Computed values

polar orthorhombic (Pca21) ZrO2 with Mg on 6.25% of the cation sites and Ta on 12.5% of the cation sites (stress-free, one quasi-random Zr26Ta4Mg2O64 cell) was studied in DFT-HSE06, where its mean static dielectric constant at fixed strain equals 25.9, its static dielectric constant along the long a axis at fixed strain equals 21.3, its clamped static relative permittivity along b equals 28.2 and its ε_cc(0) at fixed strain, c being the polar axis equals 28.1. Within HSE06 on r²SCAN geometries, a Ga atom (bonded to 4 O at 1.81 to 1.86 Å) (the lower in coupling of 2 such) in amorphous Ga-Zn-O with Ga:Zn = 5:1 (pristine, quenched model 5) (remark: such values missed their lab check; a learned potential made the glass) is found to have a ⁷¹Ga quadrupolar coupling constant C_Q of -11.2 MHz. Within r²SCAN on r²SCAN+rVV10 geometries, a surface Ti atom (bonded to 5 N, and to Cl of the adsorbate; level with the adsorbate-free surface's top heavy atom; one of 3 alike) beside intact adsorbed WOCl4 on bare TiN(100) (coverage 0.86 per nm²) is found to have a Bader charge on Ti in the ground state of 1.85 e, a Bader charge on Ti in the core-hole state, including the charge of the hole of 1.47 e and a difference between the highest and lowest initial-state Ti 2p3/2 shifts of like atoms of 0.09 eV. Within rev-vdW-DF2, the surface reaction Al(CH3)3I* + ZrI3* → Al(CH3)2I* + Zr(CH3)I3* on an Al-terminated (110) slab of D0_23 ZrAl3 (remark: the saddle is only one stage's, and another may be higher; the barrier may be too low, as DFT didn't follow the whole path; DFT didn't follow the whole path) is found to have an Al–C distance in the transition state, breaking bond of 3.27 Å, a carbon-zirconium distance in the activated complex (bond being formed) of 2.62 Å, a magnitude of the TS imaginary frequency with the slab atoms held fixed of 28 1/cm, a q_Bader(ads) at the TS of -1.20 e and a ZPE correction to E_a,fwd of 0.01 eV. Within LAK on r²SCAN geometries, heavily doped GaSb (F-43m) with 1.56% substitution of Sb by Si ([Si] = 2.7×10²⁰ cm⁻³) (neutral dopants in a periodic supercell, lattice constants fixed at the undoped r2SCAN+rVV10 values, without SOC) (remark: not checked against measurements) is found to have an E_c(L) − E_CBM in the undoped host of 0.129 eV, a doping-induced shift of the L valley relative to the conduction band edge of -0.002 eV, an energy separation of the Δ valley at 0.81 ΓX from the conduction band edge in the undoped material of 0.464 eV and a Δ-valley shift with respect to the CB edge due to doping (valley at 0.81 of Γ→X) of -0.003 eV. Within HSE06 on r²SCAN+rVV10 geometries, a free-standing ZrO2 slab (parent phase: non-polar orthorhombic Pbcn, orientation: (100), cation layers: 6) (hkl in the 5.0 × 5.6 × 5.2 Å cell setting, NH-for-O substitution at 1 per 29 Å² on each face) (remark: not checked against measurements; the Pbcn crystal isn't quite a minimum; the bare film is only metastable; it may have no barrier to the lower form; sensitive to the arrangement of H; only metastable) is found to have an ionization potential change ΔI compared with the bare slab (bulk valence band top to vacuum level, both faces averaged) of -1.18 eV. Within DFT-r2SCAN, one I atom captured by the Ir monovacancy in IrSi [Pnma] (I with 6 Si and 4 Ir neighbors, incl. vacancy formation, μ_I from HI with H2 released, μ_Ir from pure Ir) (remark: not checked against measurements) is found to have an energy of solution ΔE_sol (ZPE not included) of 5.72 eV and a solution energy E_sol including zero-point energy of 5.74 eV. Within DFT-r2SCAN, an O atom (bonded to 1 Ga and 3 Zn; 2.95 Å from the defect) at interstitial H (charge +1; as a hydroxyl; nearest metals Ga at 2.4 Å, Zn at 2.5 Å, Zn at 2.5 Å, Zn at 2.7 Å and Zn at 2.7 Å) in amorphous Ga-Zn oxide (Ga:Zn = 1:2) (remark: not checked against measurements; a learned potential made the glass; includes a lasting rearrangement of the glass; without the cell's charged background, about 0.2 eV higher per unit of positive charge; with the core hole its sign may differ) is found to have an initial-state chemical shift of the O 1s binding energy from its mean in the defect-free film of 0.48 eV and an initial-state ΔBE(O 1s) vs. the same atom without the defect of 0.05 eV. Within DFT-r2SCAN, CW [P-6m2] (WC-type, uniaxial tension along [0001], other stress components relaxed) (remark: past the first instability in r2SCAN) is found to have a lowest phonon frequency at 15% tensile strain (small-supercell wavevectors, translational modes excluded, negative if imaginary) of -8.39 THz and a lowest phonon frequency at 22.5% tensile strain (small-supercell wavevectors, translational modes excluded, negative if imaginary) of -11.97 THz. the reaction Al(N(CH3)2)Cl2* → AlCl2* + N(CH3)2* on Al/Cu-terminated η2-CuAl(001) (axes b < c < a) was studied in harmonic transition-state theory on optB88-vdW//rev-vdW-DF2 (remark: the same calculation in rev-vdW-DF2 missed its lab check on barriers), where its 200 °C forward rate constant, log10(k/s⁻¹) equals 1.4, its 300 °C forward rate constant, log10(k/s⁻¹) equals 3.6, its 400 °C forward rate constant, log10(k/s⁻¹) equals 5.1, its lg(k_rev/s⁻¹) at 300 °C, site-normalised, unit coverages equals 8.6 and its reactive sticking coefficient at 300 °C (log10) equals 0.0. Within ωB97M-V//r²SCAN+rVV10, the reaction O-AlMe2* + O3 → O-AlMe(OOOMe)* (oxidant's insertion; following O-H* + AlMe3 → O-AlMe2* + CH4; the grafted Al is bonded to one O and one OH of the surface) on α-cristobalite SiO2(101) with 4.9 single silanols per nm² (1.63 nm² cell) (remark: not checked against measurements) is found to have an energy of reaction, from isolated reactants to product of -3.46 eV and a ΔE_rxn from the separated reactants to the product, at the most favourable site found of -3.95 eV. Within r²SCAN+rVV10, the ligand transfer Cl* + Zn(C2H5)2 → C2H5* + ZnCl(C2H5), which hands C2H5 to a top Mg atom (originally bonded to 5 Cl) on (10-14) MgCl2 surface (surface unit cell of 1.56 nm²) (remark: not checked against measurements; the product has a lower form) is found to have a reaction energy at infinite separation of both reactants and products of 1.44 eV and a product desorption energy of 0.90 eV. heavily doped AlSb (F-43m) with 3.12% substitution of Sb by Ge ([Ge] = 5.4×10²⁰ cm⁻³) (r2SCAN+rVV10-optimized lattice of the undoped material, ordered uncharged dopants) was studied in DFT-r2SCAN (remark: not checked against measurements), where its change in the Fermi level's distance below the VBM on including SOC (rigid bands of the undoped host holding as many holes) equals 0.132 eV. the gas-phase ligand exchange WH2Cl4 + AlH3 → WH3Cl3 + AlH2Cl was studied in r²SCAN-D4//ωB97X-D3(BJ) (remark: not checked against measurements), where its ΔH_rxn at 298 K equals -113.0 kJ/mol. Within r²SCAN+rVV10, a Si atom (in C3H9Si; bonded to 3 C, and to O of the surface) of reacted SiMe3Cl (split into C3H9Si (on O and Y) and Cl (on Y)) on bixbyite Y2O3 exposing an adsorbate-free (111) plane (at a coverage of 0.52/nm²) (remark: other products may be lower) is found to have a smallest bonded Si–C distance of 1.86 Å, a maximum Si–C bond length of 1.90 Å, a length of the Si-O bond to the substrate of 1.65 Å and a Δz above the uppermost heavy atom of the adsorbate-free surface of 1.8 Å. Within DFT-PBEsol, the band of the skeletal bend at N bonded to two C and Si (mixed with the skeletal bend at Si bonded to two C, N and O; one mode per cell) at the reacting site before the step O-H* + O-SiMe2(NMe2)* → (O)2SiMe2* + HNMe2 (earlier: SiMe2(NMe2)2 binds at O-H and loses NMe2 as HNMe2) on amorphous InGaZnO4 surface carrying 6.9 × 10¹⁴ OH/cm² (1.2 nm² supercell) (remark: not checked against measurements; one small patch, and a learned potential made the glass) is found to have an out-of-plane IR intensity per cell of 7.4 km/mol. Within PBEsol on HSE06 geometries, the Fe_Ga–As_N complex in GaN (charge -1, spin 2, about C1 symmetry, nucleus: As with 3 Ga at 2.26 Å and 1 Fe at 2.31 Å, part of the defect, 2.31 Å from the atom with the most spin) is found to have a C_Q(⁷⁵As) of -20.7 MHz and a N↑ − N↓ in the atom's Voronoi cell of 0.087 electrons. An O atom (neighbours Zn at 2.00 Å (which has 4 O), Zn at 2.01 Å (4 O), Zn at 2.05 Å (4 O), Zn at 2.06 Å (4 O); 2.86 Å from the defect) at an O vacancy (charge +2; the missing O was bonded to 1 Ga and 3 Zn; nearest metals Zn at 2.2 Å, Zn at 2.4 Å, Zn at 2.8 Å, Ga at 2.9 Å and Ga at 3.1 Å) in amorphous Ga-Zn-O with Ga:Zn = 1:5 was studied in LAK on r²SCAN geometries (remark: such values missed their lab check; a learned potential made the glass; includes a lasting rearrangement of the glass), where its ¹⁷O quadrupole coupling C_Q (eQV_zz/h) equals 0.76 MHz and its EFG asymmetry parameter η equals 0.87. the [TiCl2(OH)2(H2O)2]⁻ anion in water (distorted octahedron, spin multiplicity 2) was studied in ωB97M-V/SMD//B3LYP-D4 with no outer waters, where its intrinsic atomic orbital (IAO) charge of the Ti atom equals 1.21 e, its IAO charge per coordinated Cl (avg.) equals -0.69 e, its average IAO charge per water ligand equals 0.11 e, its average OH ligand charge (IAO) equals -0.52 e, its IAO charge on the most positive H equals 0.425 e and its integrated spin density on Ti equals 0.97. CH2CHCHN(CH2)CH2* dissociation to CH2NCH2* and CH2CHCH* on the Si-terminated NiSi2(111) surface at a precoverage of 7.8 O nm⁻² (1.15 nm² surface supercell) was studied in RPBE//rev-vdW-DF2 (remark: the surface itself rearranges; the layer rearranges into a lower form than its reference; an adsorbed state may be short-lived; the layer has a lower arrangement that the search missed; counts from the reactant's rearranged layer; the search may have missed a lower arrangement of the layer; may include a further rebuilding of the surface), where its transition-state energy relative to the adsorbed reactant equals 1.72 eV. Within rev-vdW-DF2//r²SCAN+rVV10, the reaction O-H* + InCp → O-In* + CpH (first ligand exchange) on hydroxylated wurtzite ZnO(0001) (5.6 bridging OH nm⁻²) (surface cell area 1.08 nm²) (remark: r2SCAN+rVV10 missed its lab check on barriers; the polar slab has an unscreened field) is found to have an E_a (relative to the adsorbed state) of 1.01 eV, an apparent activation energy (TS relative to the separated reactants) of -0.12 eV, an E_b,rev referenced to the adsorbed products of 0.27 eV and an effective energy barrier including the desorption step (largest climb from any state to any later state) of 1.10 eV. The etch step (*N)SiF3 + HCl(g) → *NH + SiClF3(g) (HCl breaking the last Si-N back bond; once the site has reacted with 2 HF) on NH2/NH-terminated a-Si3N4 (4.3 NH2 nm⁻², 4.3 NH nm⁻²) (initial coordination shell of the reacting Si: 3 F at 1.58, 1.58 and 1.58 Å plus 1 N at 1.67 Å, scissile bond 1.67 Å, supercell area 1.16 nm²) was studied in rev-vdW-DF2//r²SCAN+rVV10 (remark: not checked against measurements; a proton is already shared or passed in the adsorbed state; one patch of a glass that a learned potential made; one site of one small amorphous model; the surface is metastable, as it has a lower form), where its E_ads = E(surface + reactant) − E(surface) − E(reactant) equals -1.02 eV. IrCl(CO)3 + CH4 → IrH(CH3)Cl(CO)3 (gas phase, oxidative addition) was studied in PW6B95-D3(BJ)//ωB97X-D3(BJ) (remark: the same calculation in ωB97M-V missed its lab check on transition metals' reaction enthalpies), where its ΔH_rxn at 298 K equals 62.0 kJ/mol. The etch step (*Ge)GeHCl2 + HF(g) + H2O(g) → *GeH + GeHCl2F(g) + H2O(g) (HF breaking the last Ge-Ge back bond, with H2O as the proton's relay) on H-Ge(111) surface with each top Ge atom singly terminated (1.25 nm² supercell) was studied in RPBE//r²SCAN+rVV10 (remark: r2SCAN+rVV10 missed its lab check on barriers; a lower path may exist), where its forward barrier from the adsorbed state equals 1.95 eV, its E(TS) − E(separated reactants) equals 1.58 eV, its reverse activation barrier with respect to the adsorbed final state equals 1.55 eV and its overall E_a (max. rise from any state to a later one, incl. desorption) equals 1.95 eV.